- BeNiSi (Pnma): PBEsol magnetic moment per atom 0.00 Bohr magnetons per atom
- Rh2Sb (Pnma): G₀W₀@r²SCAN hot-electron lifetime at 2 eV (G0W0) 6.4 fs, λ_IMFP of electrons at an energy of 2 eV (G0W0) 3.0 nm, λ_IMFP of electrons at an energy of 5 eV (G0W0) 1.5 nm, G0W0 hole lifetime at 2 eV 3.1 fs, hole IMFP at 2 eV (G0W0) 0.5 nm
- ordered GeTe₀.₂₅Se₀.₇₅ (R3m): HSE06 calculated bandgap 0.36 eV
- Th₃GaN₅ (P4/ncc): r²SCANh magnetic moment per atom 0.00 Bohr magnetons per atom
- ThY₃N₄ (Pm-3m), spin-orbit: if heavy: Ziman's formula (on r²SCAN's electron-phonon coupling, with PBEsol's spin-orbit correction) temperature coefficient of the phonon-limited resistivity at 300 K (r2SCAN, with any spin-orbit correction) 0.464 % per K
- PtSbSe (P213), (201) surface: LDA E_surf 0.83 J m-2
- BiTl₃O₃ (P2₁3): r2SCAN E_f -0.86 eV per atom
- ordered Ga₀.₅Al₀.₅P (P-4m2), temperature: 300: HSE06 phonon thermal conductivity in the direction of highest conductivity at 300 K from HSE06 Boltzmann transport calculations 58.35 W m-1 K-1, isotropic average of κl at 300 K in the absence of isotopic disorder (HSE06 Boltzmann transport calculation) 55.44 W m-1 K-1, Γ_4ph/Γ_total of heat-carrying modes (300 K, BTE, HSE06) 6.0 %, HSE06 BTE mean free path Λ50 at 50% thermal conductivity accumulation at 300 K 431.8 nm, phonon thermal conductivity along a at 300 K from the BTE with HSE06 force constants 58.35 W m-1 K-1, κL along b at 300 K (BTE, HSE06) 58.35 W m-1 K-1